First-principles data

AgAu₄Ga (Imma, #74)
functional: DFT-r2SCAN
DOS at the Fermi level (SOC included): 0.30 per eV per atom

Mg₈PtCu₂ (C2/m, #12)
functional: DFT-r2SCAN
DOS at the Fermi level (SOC included): 0.33 per eV per atom
atomization energy per atom with SOC: 2.63 eV per atom

TaTcIrAl (F-43m, #216)
functional: DFT-r2SCAN
DOS at the Fermi level (SOC included): 0.03 per eV per atom

Ca₅PuS₆ (C2/m, #12)
functional: DFT-r2SCAN
DOS at the Fermi level (SOC included): 0.43 per eV per atom

La2NiAu3Ge4 (P-4m2)
functional: DFT-r2SCAN
DOS at the Fermi level (SOC included): 0.46 per eV per atom

Ti₆NiPt₅ (C2/m, #12)
functional: DFT-r2SCAN
DOS at the Fermi level (SOC included): 0.63 per eV per atom
atomization energy per atom with SOC: 5.72 eV per atom

Hf5SnGe2 (I4/mcm)
functional: DFT-r2SCAN
DOS at the Fermi level (SOC included): 0.83 per eV per atom

Sr₆Rh₂Sn (Immm, #71)
functional: DFT-r2SCAN
DOS at the Fermi level (SOC included): 0.32 per eV per atom

Au (I4/mmm)
functional: DFT-r2SCAN
DOS at the Fermi level (SOC included): 0.29 per eV per atom

Au5AlSn2 (C2/m)
functional: DFT-r2SCAN
DOS at the Fermi level (SOC included): 0.32 per eV per atom

CuHf₄S₈ (F-43m, #216)
functional: DFT-r2SCAN
DOS at the Fermi level (SOC included): 0.25 per eV per atom
atomization energy per atom with SOC: 5.60 eV per atom

Ti2TaZn (P4/mmm)
functional: DFT-r2SCAN
DOS at the Fermi level (SOC included): 0.96 per eV per atom
atomization energy per atom with SOC: 4.65 eV per atom